DFT results

film of Nb(110) [Im-3m] on MgO2H2(0001) [P-3m1], lattice match 2 | r2SCAN+rVV10 (remark: this method failed a lab check: work of separation) | work of separation per unit area 0.433 J/m²
F-43m GaAs(110) on C2/m Ga2O3(100) | r2SCAN+rVV10 | work of separation per unit area 0.392 J/m² | minimum interfacial distance 2.00 Å | interface dipole -0.0936 eV
film of La2BiO2(101) [I4/mmm] on Ag(110) [Fm-3m] | r2SCAN+rVV10 | work of separation per unit area 1.20 J/m² | minimum interfacial distance 2.50 Å | contact potential -0.846 eV
film of Ta2N(10-10) [P-31m] on YSi(010) [Cmcm] | r2SCAN+rVV10 | work of separation per unit area 2.35 J/m² | minimum interfacial distance 2.37 Å | contact potential 1.76 eV
R-3m MgCN2(11-20) on P63mc InN(10-10) | r2SCAN+rVV10 | work of separation per unit area 1.08 J/m² | minimum interfacial distance 2.09 Å | interface dipole -0.265 eV
Fddd RuAl2(111) on P63/m Si3N4(10-10) | r2SCAN+rVV10 | work of separation per unit area 3.15 J/m² | minimum interfacial distance 1.96 Å | interface dipole -0.448 eV
film of Pd(111) [Fm-3m] on Ru(10-11) [P6_3/mmc], lattice match 3 | r2SCAN+rVV10 | work of separation per unit area 4.80 J/m² | minimum interfacial distance 2.51 Å | contact potential 0.290 eV
film of Pd4Se(100) [P-42_1c] on LaAlO3(110) [Pm-3m] | r2SCAN+rVV10 (remark: this method failed a lab check: work of separation) | work of separation per unit area 1.54 J/m²